Simulation summary

r²SCAN+rVV10 gives the reaction C4H9S* + H2 → BuSH + H* at a full inhibitor layer of butanethiol (bound by BuSH + OH* → C4H9S* + H2O; 3.3 per nm²) on a-HfO₂ with a surface OH coverage of 6.7 per nm² (A = 1.19 nm² per cell) (remark: one patch of a glass that a learned potential made) a newly formed H-Hf bond length in the product of 1.91 Å.